Computed values

zincblende GaP, Si dopant on a P site, spin magnetic moments of 1 and 0 μB in charge states 0 and -1, respectively by HSE06 (remark: such energies were too low in their lab check) -> E_em for electron capture at q = 0 (vertical, if radiative) 1.91 eV, vertical optical ionization energy, hole to the valence band, initial charge state 0 0.35 eV
zincblende GaAs, Se dopant on an As site neighboring an As monovacancy, spin magnetic moments of 0 and 1 μB in charge states +2 and +1, respectively by HSE06 (remark: one charge is never the lowest (negative U); the pair isn't bound at some charges; such energies were too low in their lab check) -> E_em for electron capture at q = +2 (vertical, if radiative) 0.23 eV, E_abs for electron photoemission to the conduction band from q = +1 (vertical) 1.33 eV, vertical optical ionization energy, hole to the valence band, initial charge state +2 1.12 eV
wurtzite GaN (space group P6₃mc, hexagonal), In dopant on a Ga site neighboring a Ga monovacancy, spin magnetic moments of 2 and 3 μB in charge states +1 and 0, respectively by DD-r2SCAN (remark: the same atoms are lower as another defect; may be a broken-symmetry spin state; the spin is unsure; such values missed their lab check) -> E_em for electron capture at q = +1 (vertical, if radiative) 2.28 eV, E_abs for electron photoemission to the conduction band from q = 0 (vertical) 3.26 eV, classical (Franck-Condon) emission energy for radiative hole capture at charge 0 0.43 eV, vertical optical ionization energy, hole to the valence band, initial charge state +1 1.41 eV
tetragonal SrTiO3 (space group I4/mcm), Ir on Ti's site, net spin 2 μB at charge +1 and 1 μB at charge 0 by HISS (remark: depends on the cell's size; may include a distortion of the host itself; such values missed their lab check) -> E_em for electron capture at q = +1 (vertical, if radiative) 1.10 eV, E_abs for electron photoemission to the conduction band from q = 0 (vertical) 3.06 eV, classical (Franck-Condon) emission energy for radiative hole capture at charge 0 1.00 eV, vertical optical ionization energy, hole to the valence band, initial charge state +1 2.96 eV
beta-Si3N4 (space group P63/m), B on Si's site next to C on Si's site, net spin 2 μB at charge +1 and 1 μB at charge 0, in a metastable form at charge +1 by r²SCAN (remark: one charge would lose its carrier to a band; such energies were too low in their lab check) -> E_em for electron capture at q = +1 (vertical, if radiative) 4.34 eV, vertical optical ionization energy, hole to the valence band, initial charge state +1 0.65 eV
HfO₂ (space group Pca2₁, orthorhombic), Sc dopant on a Hf site, spin magnetic moments of 2 and 1 μB in charge states +1 and 0, respectively by DD-r2SCAN (remark: the same atoms are lower as another defect; such values missed their lab check) -> E_em for electron capture at q = +1 (vertical, if radiative) 4.57 eV, vertical optical ionization energy, hole to the valence band, initial charge state +1 2.30 eV
alpha-Al₂O₃, Pt dopant on an Al site, spin magnetic moments of 2 and 1 μB in charge states -1 and -2, respectively by HISS (remark: one charge is never the lowest (negative U); such values missed their lab check) -> E_em for electron capture at q = -1 (vertical, if radiative) 0.76 eV, E_abs for electron photoemission to the conduction band from q = -2 (vertical) 4.94 eV, classical (Franck-Condon) emission energy for radiative hole capture at charge -2 4.50 eV, vertical optical ionization energy, hole to the valence band, initial charge state -1 8.68 eV
A-type La₂O₃, C dopant on an O site, total magnetization (μB): 1 for q = +1, 2 for q = 0, metastable minimum for q = +1 by HSE06 (remark: one charge is never the lowest (negative U); a lower electronic state was found; the host also self-traps holes; such energies were too low in their lab check) -> classical (Franck-Condon) emission energy for radiative hole capture at charge 0 0.98 eV, vertical optical ionization energy, hole to the valence band, initial charge state +1 2.51 eV
BN (space group F-43m), vacancy of B, net spin 2 μB at charge +1 and 3 μB at charge 0, in a metastable form at charge +1 by HSE06 (remark: may be a broken-symmetry spin state; such energies were too low in their lab check) -> E_em for electron capture at q = +1 (vertical, if radiative) 5.25 eV, vertical optical ionization energy, hole to the valence band, initial charge state +1 0.54 eV
zinc-blende InP (space group F-43m), Mn on In's site, net spin 4 μB at charge 0 and 5 μB at charge -1 by DD-r2SCAN (remark: depends on the cell's size; such values missed their lab check) -> E_em for electron capture at q = 0 (vertical, if radiative) 1.16 eV, E_abs for electron photoemission to the conduction band from q = -1 (vertical) 1.29 eV, classical (Franck-Condon) emission energy for radiative hole capture at charge -1 0.19 eV, vertical optical ionization energy, hole to the valence band, initial charge state 0 0.32 eV
w-AlN, Ir dopant on an Al site, spin magnetic moments of 0 and 1 μB in charge states +2 and +1, respectively by HISS (remark: such values missed their lab check) -> E_em for electron capture at q = +2 (vertical, if radiative) 3.88 eV, E_abs for electron photoemission to the conduction band from q = +1 (vertical) 5.55 eV, classical (Franck-Condon) emission energy for radiative hole capture at charge +1 1.07 eV, vertical optical ionization energy, hole to the valence band, initial charge state +2 2.73 eV
beta-Ga₂O₃, Co dopant on a Ga site, 6-coordinate Ga site, mean Ga–O bond length 2.00 Å, spin-only moments 0 μB (charge 0) and 1 μB (charge -1), charge -1 in a higher-lying local minimum by DD-r2SCAN (remark: the spin is unsure; a lower electronic state was found; the host also self-traps holes; such values missed their lab check) -> classical (Franck-Condon) emission energy for radiative hole capture at charge -1 2.06 eV, vertical optical ionization energy, hole to the valence band, initial charge state 0 5.07 eV
diamond cubic Si, substitutional Pt impurity neighboring interstitial C, total magnetization (μB): 0 for q = 0, 1 for q = -1, metastable minimum for q = 0 by HSE06 (remark: the same atoms are lower as another defect; a lower electronic state was found; such energies were too low in their lab check) -> E_em for electron capture at q = 0 (vertical, if radiative) 0.35 eV, E_abs for electron photoemission to the conduction band from q = -1 (vertical) 1.03 eV, classical (Franck-Condon) emission energy for radiative hole capture at charge -1 0.11 eV, vertical optical ionization energy, hole to the valence band, initial charge state 0 0.79 eV
low quartz (SiO₂), S dopant on an O site neighboring a Zr dopant on a Si site, total magnetization (μB): 0 for q = +2, 1 for q = +1, metastable minimum for q = +2 by HSE06 (remark: it has rearranged away from the named sites; a lower electronic state was found; such energies were too low in their lab check) -> E_em for electron capture at q = +2 (vertical, if radiative) 3.36 eV, vertical optical ionization energy, hole to the valence band, initial charge state +2 4.47 eV
HfZrO₄ (space group Pc, monoclinic), Sb dopant on a Hf site, total magnetization (μB): 1 for q = -2, 0 for q = -3, metastable minimum for q = -2 by HSE06 (remark: one charge is never the lowest (negative U); the same atoms are lower as another defect; the host also self-traps holes; such energies were too low in their lab check) -> classical (Franck-Condon) emission energy for radiative hole capture at charge -3 3.47 eV
MgO (space group Fm3̄m, cubic), Co dopant on a Mg site, total magnetization (μB): 0 for q = +1, 1 for q = 0, metastable minimum for q = 0 by HSE06 (remark: the spin is unsure; a lower electronic state was found; such energies were too low in their lab check) -> E_em for electron capture at q = +1 (vertical, if radiative) 2.40 eV, E_abs for electron photoemission to the conduction band from q = 0 (vertical) 5.56 eV, classical (Franck-Condon) emission energy for radiative hole capture at charge 0 0.98 eV, vertical optical ionization energy, hole to the valence band, initial charge state +1 4.14 eV
4H-SiC, Mg dopant on a Si site neighboring interstitial C, quasi-cubic (k) Si site, total magnetic moment 0 μB for q = +2 and 1 μB for q = +1, metastable configuration for q = +2 by HSE06 (remark: it has rearranged away from the named sites; the same atoms are lower as another defect; such energies were too low in their lab check) -> E_em for electron capture at q = +2 (vertical, if radiative) 2.25 eV, vertical optical ionization energy, hole to the valence band, initial charge state +2 0.89 eV
monoclinic ZrO₂ (space group P2₁/c, monoclinic), Fe dopant on a Zr site, spin magnetic moments of 6 and 5 μB in charge states +2 and +1, respectively by DD-r2SCAN (remark: such values missed their lab check) -> E_em for electron capture at q = +2 (vertical, if radiative) 3.92 eV
wurtzite ZnO, In dopant on a Zn site neighboring a Zn monovacancy, spin magnetic moments of 2 and 1 μB in charge states +1 and 0, respectively by r²SCAN (remark: one charge would lose its carrier to a band; depends on the cell's size; such energies were too low in their lab check) -> E_em for electron capture at q = +1 (vertical, if radiative) 1.16 eV, vertical optical ionization energy, hole to the valence band, initial charge state +1 0.10 eV
cubic Y2O3 (space group Ia-3), Sb on Y's site, on the Y site with 6 O neighbours at a mean 2.28 Å, net spin 0 μB at charge +2 and 1 μB at charge +1 by HISS (remark: one charge is never the lowest (negative U); such values missed their lab check) -> E_em for electron capture at q = +2 (vertical, if radiative) 0.62 eV, E_abs for electron photoemission to the conduction band from q = +1 (vertical) 3.98 eV
cubic diamond (C), substitutional Ag impurity, spin magnetic moments of 2 and 3 μB in charge states +1 and 0, respectively by HISS (remark: the spin is unsure; such values missed their lab check) -> E_em for electron capture at q = +1 (vertical, if radiative) 4.20 eV, E_abs for electron photoemission to the conduction band from q = 0 (vertical) 4.54 eV, classical (Franck-Condon) emission energy for radiative hole capture at charge 0 1.48 eV, vertical optical ionization energy, hole to the valence band, initial charge state +1 1.82 eV
zincblende AlAs (space group F4̄3m, cubic), Al monovacancy, spin magnetic moments of 2 and 1 μB in charge states -1 and -2, respectively by r²SCAN (remark: the spin is unsure; such energies were too low in their lab check) -> E_em for electron capture at q = -1 (vertical, if radiative) 0.74 eV, E_abs for electron photoemission to the conduction band from q = -2 (vertical) 1.12 eV, classical (Franck-Condon) emission energy for radiative hole capture at charge -2 0.69 eV, vertical optical ionization energy, hole to the valence band, initial charge state -1 1.07 eV
zinc-blende SiGe (space group F-43m), interstitial H next to interstitial O, an ordered alloy, net spin 1 μB at charge 0 and 0 μB at charge -1 by HSE06 (remark: one charge is never the lowest (negative U); such energies were too low in their lab check) -> E_em for electron capture at q = 0 (vertical, if radiative) 0.15 eV, E_abs for electron photoemission to the conduction band from q = -1 (vertical) 0.97 eV, classical (Franck-Condon) emission energy for radiative hole capture at charge -1 0.12 eV, vertical optical ionization energy, hole to the valence band, initial charge state 0 0.95 eV
sphalerite ZnTe, Fe dopant on a Zn site, spin magnetic moments of 4 and 3 μB in charge states 0 and -1, respectively by HSE06 (remark: such energies were too low in their lab check) -> E_em for electron capture at q = 0 (vertical, if radiative) 0.28 eV, E_abs for electron photoemission to the conduction band from q = -1 (vertical) 0.56 eV, classical (Franck-Condon) emission energy for radiative hole capture at charge -1 1.68 eV, vertical optical ionization energy, hole to the valence band, initial charge state 0 1.96 eV
CaF2 (space group Fm-3m), interstitial F, net spin 0 μB at charge +1 and 1 μB at charge 0 by r²SCAN (remark: the spin is unsure; may be a broken-symmetry spin state; one charge would lose its carrier to a band; such energies were too low in their lab check) -> E_em for electron capture at q = +1 (vertical, if radiative) 5.82 eV, vertical optical ionization energy, hole to the valence band, initial charge state +1 2.21 eV
rutile (TiO₂), Cu dopant on a Ti site, spin magnetic moments of 2 and 1 μB in charge states -1 and -2, respectively by DD-r2SCAN (remark: depends on the cell's size; such values missed their lab check) -> E_em for electron capture at q = -1 (vertical, if radiative) 1.52 eV, E_abs for electron photoemission to the conduction band from q = -2 (vertical) 3.15 eV
bixbyite In₂O₃ (space group Ia3̄, cubic), Ag dopant on an In site, 6-coordinate In site, mean In–O bond length 2.19 Å, spin-only moments 1 μB (charge +1) and 0 μB (charge 0), charge +1 in a higher-lying local minimum by r²SCAN (remark: such energies were too low in their lab check) -> E_em for electron capture at q = +1 (vertical, if radiative) 0.59 eV